non-crystalline SiOₓ of composition x = 1.5 (Si₄₄O₆₆ cell), reaction Si-Si + H2 → Si-H + H-Si of one molecule with one Si-Si bond, at one 2.41 Å bond picked as typical, with the attacked Si bonded to 4 Si, and the leaving Si to 2 O and 2 Si at angles of 102°, 110° and 118° to the bond / transition-state theory on r2SCAN+rVV10 (remark: not checked against measurements; the glass is a bond-switching model; other bonds change too; may be several orders of magnitude too high; no tunnelling or back reaction) / log10 of the first-order rate constant in s⁻¹ at 25 °C for a molecule adjacent to the bond -29.2 / lg r at 25 °C (reaction frequency r per bond in s⁻¹, gas uptake equilibrated at 1 bar) -30.8
inward diffusion of B at the Mo/Si-terminated tetragonal MoSi2(110) surface, 1.9 B atoms/nm², from its most stable site up to 2.15 Å deep to that 2.15 to 4.3 Å deep / BEEF-vdW + harmonic transition-state theory on rescaled rev-vdW-DF2 geometries and vibrations (remark: not checked against measurements; metastable, as a structure with a displaced host atom lies lower; the saddle leads to a state with a displaced host atom) / log₁₀[k(200 °C)/s⁻¹] -7.2 / log₁₀[k(300 °C)/s⁻¹] -3.6 / log₁₀[k(400 °C)/s⁻¹] -1.2
subsurface F migration toward the (111) surface of Mo, the most weakly bound atom of an adsorbed layer of 5.8 F atoms/nm² (3 per cell), with the others left on the surface, from its most stable site 2.15 to 4.3 Å deep to that up to 2.15 Å deep / r2SCAN+rVV10 + harmonic transition-state theory on rescaled rev-vdW-DF2 geometries and vibrations (remark: not checked against measurements) / log₁₀[k(200 °C)/s⁻¹] 9.4 / log₁₀[k(300 °C)/s⁻¹] 10.1 / log₁₀[k(400 °C)/s⁻¹] 10.5